DFT results

GGA-PBE gives rhombohedral rhodium oxide (Rh2O3) [#167] (+1.5% biaxial strain in the (10-10) plane) a directional harmonic mean hole mass ⟨1/mh*⟩⁻¹ of 2.446 mₑ, a strain energy Es of 4.575 meV atom⁻¹ and an average in-plane normal stress (+ tensile, − compressive) of 4.450 GPa.